First-principles data

An O atom (bonded to 1 Ga and 2 Zn; 2.96 Å from the defect) at interstitial H (charge -1; as a hydroxyl; nearest metals Ga at 2.4 Å, Zn at 2.5 Å, Ga at 2.7 Å, Zn at 2.8 Å and Ga at 2.9 Å) in non-crystalline Ga-Zn oxide of metal composition Ga:Zn = 2:1 was studied in HSE06 on r²SCAN geometries (remark: such values missed their lab check; a learned potential made the glass; metals trap two of the electrons; includes a lasting rearrangement of the glass), where its ¹⁷O C_Q equals 5.61 MHz.